Computed values

At the r²SCAN on r²SCAN+rVV10 geometries level, a C atom (in C2H5; bonded to 2 H and C, and to Si of the surface) of reacted AlEt3 (split into C4H10Al (on O) and C2H5 (on Si)) on a-SiO2 with CH3 bonded to surface Si at 4.1 groups/nm² (adsorbed at an areal density of 0.69/nm²) (remark: one small patch, and a learned potential made the glass; other products may be lower) shows an atoms-in-molecules (AIM) charge on C in the ground state of -0.68 e, a final-state Bader charge of C, including the core-hole charge of -1.40 e and a Bader electron gain ΔN of the adsorbate in response to core ionization (overestimates the transferred charge) of 0.21.